r²SCAN+rVV10 gives As replacing N in hexagonal tricobalt nitride (substitution level 1/6) a density of electronic states g(E) within roughly 0.4 eV on either side of the Fermi level of 0.852 states/eV per atom, a spin polarization near EF of -47.84 %, a total spin magnetic moment of the cell of 23.66 μ_B and a max. atomic spin moment ms of 1.413 μ_B.
optB86b-vdW predicts that Al replacing Si in tetragonal CaRh2Si2 (space group I4/mmm, No. 139) (substitution level 1/10) has a density of electronic states g(E) within roughly 0.4 eV on either side of the Fermi level of 0.358 states/eV per atom.
r²SCAN predicts that Mg substituting for Ti (site 2 of 2) in D024 TiPt3 (space group P63/mmc) (1 in 12) has a density of electronic states g(E) within roughly 0.4 eV on either side of the Fermi level of 0.455 states/eV per atom.
GGA-PBEsol predicts that Pb substituting for Ga in Pd7GaAs2 (space group I4/mmm) (1 in 5) has a density of electronic states g(E) within roughly 0.4 eV on either side of the Fermi level of 0.368 states/eV per atom.